Simulation summary

GGA-PBEsol predicts that TlMo3Te3 (P63/m) has a calculated band gap Eg of 0.0 eV.

HSE predicts that cuprite (cuprous oxide) has a calculated band gap Eg of 1.8 eV. Experiment gives it a band gap of 2.1 eV (direct).

PBE0 predicts that SnGeSeTe (Pmn21) has a calculated band gap Eg of 1.2 eV.

GGA-PBEsol gives BiAuSr (P63/mmc) (+1% biaxial strain in the (10-10) plane, other dimensions held) a calculated band gap Eg of 0.0 eV.

HSE06@PBE gives t-hafnium oxide a calculated band gap Eg of 6.5 eV. In experiments on HfO2 (phase not stated), the band gap is 5.5 eV (bulk).

rev-vdW-DF2 predicts that a sheet of GeBiSbS4 (+4% uniaxial strain in its plane, at right angles to a shortest lattice vector) has a calculated band gap Eg of 0.0 eV.

GW (G₀W₀@PBE) predicts that lithium fluoride (at 5 GPa) has a calculated band gap Eg of 14.5 eV. In experiments on LiF (rock-salt, Fm-3m) at ambient pressure, the band gap is 14.0 eV (approximate).

GGA-PBEsol predicts that GaIn3N4 (P3m1) (-1.6% uniaxial strain along [0001]) has a calculated band gap Eg of 0.0 eV.